- AlMe3 adsorbed on bare NiSi(010), in the setting Pnma, whose b is the shortest axis, coverage 0.89 per nm², intact: r²SCAN+rVV10 (remark: the thin slab distorts; the surface is metastable, as it has a lower form; at best metastable, as a reacted form is lower in r2SCAN+rVV10) net charge of the adsorbed species by Bader partitioning 0.32 e, Δφ upon adsorption -0.45 eV
- reaction Ir(acac)* → Ir* + acac* on Si-terminated IrSi(011) (axes b < a < c), acac: acetylacetonate: r²SCAN+rVV10//rev-vdW-DF2 (remark: this method puts whole depositions too far uphill) reaction energy E_rxn, non-interacting separate adsorbates 0.06 eV
- amorphous TiO2 with 4.1 OH per nm², reaction O-H* + MoCl5 → O-MoCl4* + HCl at a full inhibitor layer of bis(dimethylamino)dimethylsilane (bound by SiMe2(NMe2)2 + H* → SiC4H12N* + C2H7N; 2.0 per nm²), less one molecule per cell,, 1.46 nm² cell: r²SCAN+rVV10 (remark: one patch of a glass that a learned potential made) reacting H-Cl distance at the transition state 1.52 Å, reacting Mo-O distance at the transition state 1.92 Å, reacting O-H distance at the transition state 1.25 Å, reacting Mo-Cl distance at the transition state 2.68 Å
- hydrogenated silicon nitride glass (SiN:H, H atomic fraction 20%) represented by Si44N62H26, reaction Si-N + H2O → Si-OH + H-N of one molecule with one Si-N bond, at one 1.74 Å bond picked for a low transition state, with the attacked Si bonded to 4 N, and the leaving N to 1 H and 2 Si at angles of 115° and 124° to the bond: PBE0-D3(BJ) on r²SCAN+rVV10 geometries (remark: the glass is a bond-switching model) theoretical electronic gap of the cell at k = 0 before the gas molecule enters 6.19 eV, theoretical cell bandgap at the Γ point with the molecule adjacent, prior to reaction 5.90 eV
- Ru(0001) (clean surface), surface Ru atom (bonded to 9 Ru, and to N of the adsorbate; 0.1 Å above the adsorbate-free surface's top heavy atom; one of 2 alike) beside intact adsorbed Sn(NMe2)4, coverage 0.99 per nm²: r²SCAN+rVV10 (remark: partly dissociated, with a bond stretched by over 18%; at best metastable, as a reacted form is lower) lower end of the Ru–Ru bond-length range 2.63 Å, d_max(Ru–Ru) 2.72 Å, length of the Ru-N bond to the adsorbed species 2.13 Å
- CoCl2(10-14) with an extra CoCl2 formula unit, reaction Co* + 2 Cl* + TMEDA(g) → CoCl2(TMEDA)(g) (TMEDA = tetramethylethylenediamine) at the added Co atom (originally bonded to 4 Cl), 1.49 nm² cell: HSE06-D3(BJ)//r²SCAN+rVV10 (remark: not checked against measurements) total reaction energy per atom removed -0.87 eV
- one V atom on a free-standing 1H-MoS2 sheet with an O impurity on one S site of the upper surface: RPBE on r²SCAN+rVV10 geometries (remark: the same calculation in r2SCAN+rVV10 missed its lab check) binding strength at the deepest site, measured from the isolated atom (positive if bound) 2.15 eV, energy at the penetration transition state, referenced to the free atom 0.31 eV, energy of the lowest-energy site referenced to the adatom on the pristine sheet -0.13 eV, saddle-point energy for permeation through the sheet, relative to an adatom on the pristine sheet 2.33 eV
- Lu-substituted m-phase HfO2 (P21/c) with a Lu cation fraction of 6.25% and a compensating O-vacancy fraction of 1.56%, clamped to the polar phase's (001) plane at 0% biaxial strain, in its own lowest orientation, one quasi-random Hf30Lu2O63 cell: r²SCAN+rVV10 theoretical density 10.169 g/cc, effective polar phonon frequency 345 cm^-1